formula  symmetry  theory  result
Co2PdGeSi2  P4/mmm, no. 123  optB86b-vdW  reflectance at 589 nm 53.44 %; refractive index at 589 nm 2.397; extinction coefficient at 589 nm 3.009; refractive index at 193 nm 1.889; extinction coefficient at 193 nm 2.875
cadmium zirconium fluoride CdZrF6  Cmme, no. 67  PBEsol  reflectance at 589 nm 6.813 %; refractive index at 589 nm 1.706; extinction coefficient at 589 nm 0.000; refractive index at 193 nm 2.108